compound & space group & functional & density of states within about 0.2 eV of the Fermi level [states/eV per atom] & mean Fermi velocity [10⁵ m/s] \\
\hline
HfSTe & #156 & DFT (PBE) & 0.174 & 3.682 \\